Simulation summary

HISS run on three-N-backbonded Ga dangling bond plus SH near the interface between SiO2 and the polar faces of GaN, 0.6 Å into the GaN from interface 1, the Ga face, (0001), of GaN against SiO2 (remark: one site in one model; the site was built around H, so may be tight; a lower structure may be missing; the passivant also bonds to other atoms; a nearby site is lower; a lower state of another sort isn't counted; its depth differs with its charge; not checked against measurements) finished: passivation reaction energy (negative if exothermic) exchanging atoms with orthorhombic S8 and H2 molecules (Fermi level at mid-gap of GaN) = -0.34 eV, ΔE_r of passivation by H2S releasing 1/2 H2 (ΔE_r < 0 exothermic), E_F = midgap of GaN = 0.15 eV